formula & symmetry & system & method & wavenumber of the lowest-lying optical phonon at the Brillouin zone centre (negative if imaginary) [cm-1] \\
\hline
Ba2OS & R-3m, no. 166 & - & DFT-PBEsol & 64.68 \\
AuLaSrS3 & Cmcm, no. 63 & cell parameters taken from SrYAuS3 & DFT-r2SCAN & 36.06 \\
InSbS4 & P2/m & - & optPBE-vdW & 66.74 \\
Ga2Al2N3P & Cmm2 & +1.5% biaxial strain in the (001) plane, other dimensions held & PET-MAD-S 1.6 (machine-learned potential) & 156.2 \\